{"formula": "TiWRe₂", "sg": "R-3m, rhombohedral", "case": "(0001) facet", "xc": "r2SCAN", "work function [eV]": 3.8}
{"formula": "LaPtSi₂", "sg": "Cmcm, orthorhombic", "case": "(100) facet", "xc": "r2SCAN", "work function [eV]": 3.9}
{"formula": "TaNiB₂", "sg": "Pnma, orthorhombic", "case": "(001) facet, non-spin-polarized", "xc": "r2SCAN", "work function [eV]": 4.9}
{"formula": "LiSc₃S₄", "sg": "R-3m, rhombohedral", "case": "(0001) facet", "xc": "r²SCAN+rVV10", "work function [eV]": 2.5}
{"formula": "V-phase Sc₂AlSi₂", "case": "(210) facet", "xc": "PBEsol", "work function [eV]": 4.3}
{"formula": "Y₂InSi₂", "sg": "P4/mbm, tetragonal", "case": "(211) facet", "xc": "r2SCAN", "work function [eV]": 3.9}
{"formula": "CaPt₂Si₂", "sg": "I4/mmm, tetragonal", "case": "(103) facet", "xc": "r2SCAN", "work function [eV]": 4.0}
{"formula": "YSc₄O", "sg": "Cmcm, orthorhombic", "case": "(100) facet", "xc": "r²SCAN+rVV10", "work function [eV]": 3.3}